Simulation summary

* TiSnO4 [I-4m2], (100) surface, 3.9 Å film: PBE EA 4.92 eV